First-principles data

| Formula | Symmetry | Functional | Remark | Result | measured |
|---|---|---|---|---|---|
| Br2 Cl4 K2 Ti1 | I4/mmm, tetragonal | r2SCAN+rVV10 | - | calculated lowest direct bandgap 2.01 eV | - |
| Fe1 Pd1 Sb2 Zr2 | I-42d, tetragonal | r2SCAN | - | calculated lowest direct bandgap 1.14 eV; calculated SOC-corrected band gap 0.86 eV | - |
| CuHgSCl | Pbam | r2SCAN+rVV10 | - | calculated lowest direct bandgap 0.78 eV; calculated SOC-corrected band gap 0.76 eV | CuHgSCl (orthorhombic): band gap 1.52 eV (298 K) |
| Ba1 Li1 Te3 Tm1 | Cmcm, orthorhombic | HSE06 | 4f levels left out | calculated lowest direct bandgap 1.75 eV; calculated SOC-corrected band gap 1.27 eV; calculated spin-orbit-corrected direct band-gap energy 1.61 eV | - |
| Ag1 Cl5 K1 Zn1 | C2/c, monoclinic | HSE06 | - | calculated lowest direct bandgap 1.26 eV | - |
| C26H34N8NiO6S2 | P-1, triclinic | HSE06 | - | calculated lowest direct bandgap 2.85 eV | - |
| Fe1 Na3 O3 | P21/c, monoclinic | HSE06 | - | calculated lowest direct bandgap 3.85 eV | - |
| Li3Pm2SmS6 | C2/m | HSE06 | 4f levels left out | calculated lowest direct bandgap 3.14 eV | - |
| Ir1 P6 Rh1 | C2/m, monoclinic | HSE06 | - | calculated lowest direct bandgap 0.51 eV; calculated SOC-corrected band gap 0.28 eV; calculated spin-orbit-corrected direct band-gap energy 0.54 eV | - |
| Ca1 Cr2 O8 Sr1 | I-4m2, tetragonal | HSE06 | - | calculated lowest direct bandgap 3.79 eV; calculated SOC-corrected band gap 3.79 eV | - |
| Cs2LiP | Cmcm | r2SCAN+rVV10 | - | calculated lowest direct bandgap 1.55 eV | - |
| Br7 Cs2 Cu1 | I4/mmm, tetragonal | HSE06 | - | calculated lowest direct bandgap 1.16 eV; calculated SOC-corrected band gap 1.14 eV | - |
| Ce1 K3 La2 Te6 | C2/m, monoclinic | r2SCAN+rVV10 | - | calculated lowest direct bandgap 1.05 eV; calculated SOC-corrected band gap 0.99 eV | - |
| Nb1 P2 S8 | Cmce, orthorhombic | HSE06 | - | calculated lowest direct bandgap 2.32 eV; calculated SOC-corrected band gap 2.25 eV | - |
| Cu3ZnMn4O12 | Im-3 | r2SCAN+U | - | calculated lowest direct bandgap 0.87 eV | - |
| C21H44LiN3Si2 | P1 | HSE06 | - | calculated lowest direct bandgap 4.78 eV; calculated SOC-corrected band gap 4.76 eV | - |
| Rb2CoVS4 | Fddd | HSE06 | - | calculated lowest direct bandgap 1.73 eV | - |
| CsKPtBi2 | Pmma | HSE06 | - | calculated lowest direct bandgap 0.46 eV; calculated SOC-corrected band gap 0.57 eV; calculated spin-orbit-corrected direct band-gap energy 0.59 eV | - |
| Ni1 O6 Te1 Tl1 | P42nm, tetragonal | HSE06 | - | calculated lowest direct bandgap 1.24 eV; calculated SOC-corrected band gap 1.17 eV | - |
| Ag1 Co1 F6 Rh1 | P312, trigonal | HSE06 | - | calculated lowest direct bandgap 3.75 eV | - |
| Ba2 Ge1 O1 Zn1 | P21/m, monoclinic | r2SCAN+rVV10 | - | calculated lowest direct bandgap 0.36 eV | - |
| C17H13ClO2 | P21 | HSE06 | - | calculated lowest direct bandgap 4.25 eV; calculated SOC-corrected band gap 4.19 eV | - |
| Co1 O7 P2 Zn1 | C2, monoclinic | HSE06 | - | calculated lowest direct bandgap 4.99 eV | - |
| F8 Hg1 K6 | R-3, rhombohedral | HSE06 | - | calculated lowest direct bandgap 5.40 eV; calculated SOC-corrected band gap 5.27 eV; calculated spin-orbit-corrected direct band-gap energy 5.30 eV | - |
| RbPaOCl4 | C2/m | HSE06 | - | calculated lowest direct bandgap 4.60 eV; calculated SOC-corrected band gap 4.20 eV; calculated spin-orbit-corrected direct band-gap energy 4.42 eV | - |
| Ga2 K3 O12 P3 | Pna21, orthorhombic | HSE06 | - | calculated lowest direct bandgap 5.77 eV; calculated SOC-corrected band gap 5.77 eV | - |
| P1 Pb1 Rb1 | P3m1, trigonal | HSE06 | - | calculated lowest direct bandgap 0.99 eV; calculated SOC-corrected band gap 0.75 eV; calculated spin-orbit-corrected direct band-gap energy 0.80 eV | - |
| Cl6 Li1 Mn1 Sr1 | C2, monoclinic | HSE06 | - | calculated lowest direct bandgap 1.83 eV | - |
| Rb5NaAs2 | P63/mmc | HSE06 | - | calculated lowest direct bandgap 0.59 eV; calculated SOC-corrected band gap 0.41 eV | - |
| chalcopyrite InGaP2 | - | GW (G0W0 from r2SCAN) | - | calculated lowest direct bandgap 2.01 eV; QP weight at the VBM 0.77; quasiparticle residue at the bottom of the conduction band 0.78; calculated SOC-corrected band gap 1.99 eV; calculated spin-orbit-corrected direct band-gap energy 1.99 eV | Ga0.5In0.5P (alloy, F-43m): band gap 1.98 eV, band gap 1.9 eV (298 K, direct, random alloy (disordered Ga/In)) |
| Eu1 Na2 O4 Si1 | I-42m, tetragonal | HSE06 | - | calculated lowest direct bandgap 2.95 eV | - |
| Ag1 Bi1 Ca1 | P63mc, hexagonal | HSE06 | - | calculated lowest direct bandgap 0.17 eV; calculated SOC-corrected band gap 0.00 eV | - |